{"compound": "orthorhombic BaSm2NiO5", "space_group": "Immm, #71", "method": "r2SCAN+U", "G-modulus [GPa]": 68.8, "tensile modulus [GPa]": 177, "ν": 0.29, "crystallographic density Dx [g/cm3]": 7.40, "bulk modulus B [GPa]": 138, "universal anisotropy index A^U": 0.62}
{"compound": "rhombohedral MgMnTe2", "space_group": "R3m, #160", "method": "r2SCAN+rVV10", "me* in the ab plane [m0]": 1.6, "electron mass parallel to the c-axis [m0]": 7.2}
{"compound": "tetragonal Pd4Au3Zn", "space_group": "I4/mmm, #139", "method": "r²SCAN", "absorption cross section per unit volume of a small sphere in water from 400 to 700 nm [μm²/μm³]": 19, "absorption cross section per unit volume of a small sphere in water from 700 to 1350 nm [μm²/μm³]": 5.1}
{"compound": "orthorhombic SrLa4Te6", "space_group": "Cmcm, #63", "method": "r2SCAN+rVV10", "avg. Bader vol. (Sr) [Å^3]": 21.4, "avg. Bader vol. (La) [Å^3]": 24.3, "avg. Bader vol. (Te) [Å^3]": 46.7}
{"compound": "nowackiite (Cu6Zn3As4S12)", "method": "r²SCAN", "me* in the ab plane [m0]": 0.59, "electron mass parallel to the c-axis [m0]": 1.7}
{"compound": "orthorhombic CdH2SCl2", "space_group": "Cmc21, #36", "method": "r2SCAN+rVV10", "me* (DOS) [m0]": 0.44, "conduction band effective density of states Nc at 300 K [cm⁻³]": 7.3e+18, "energy separation between the two lowest conduction bands [eV]": 1.14, "mh* [m0]": 2.9, "effective hole mass for density of states calculations [m0]": 4.9, "NV (300 K) [cm⁻³]": 2.7e+20}
{"compound": "rhombohedral CuNiFe2Cr8S16", "space_group": "R3m, #160", "method": "r²SCAN", "hole effective mass mh* in the (001) plane [m0]": 5.6}
{"compound": "monoclinic Sc2AlGe", "space_group": "P21/m, #11", "method": "r²SCAN", "PDOS(EF) of scandium 3d orbitals per eV per atom of Sc": 0.91, "PDOS(EF) of aluminum 3p orbitals per eV per atom of Al": 0.27, "PDOS(EF) of germanium 4s orbitals per eV per atom of Ge": 0.008, "PDOS(EF) of germanium 4p orbitals per eV per atom of Ge": 0.15}
{"compound": "Na3TlPa2Se6", "space_group": "C2/m", "method": "r2SCAN+rVV10", "atomic volume [A^3/atom]": 27.5}
{"compound": "monoclinic Bi3(Se2O5)(SeO3)3F", "space_group": "P21, #4", "method": "r2SCAN shifted to the HSE06 gap", "direct absorption edge (α = 1 μm⁻¹) [eV]": 4.99, "calculated offset of the absorption onset above the band gap [eV]": 0.10, "direct absorption edge (α = 10 μm⁻¹) [eV]": 5.16, "linear absorption coefficient (direct transitions, 589 nm) [per μm]": 0.00, "photovoltaic efficiency limit of a 0.5 μm film from direct optical transitions [%]": 0.0}
{"compound": "C17H13FO4S", "space_group": "P-1", "method": "r2SCAN+rVV10", "me* (DOS) [m0]": 5.0, "conduction band effective density of states Nc at 300 K [cm⁻³]": 2.8e+20, "energy separation between the two lowest conduction bands [eV]": 0.17, "mh* [m0]": 7.3, "effective hole mass for density of states calculations [m0]": 5.6, "NV (300 K) [cm⁻³]": 3.3e+20}
{"compound": "orthorhombic AgPS", "space_group": "Pnma, #62", "method": "HSE", "calculated minimum direct band gap [eV]": 1.05, "bandgap calculated with spin–orbit coupling (SOC) [eV]": 0.89}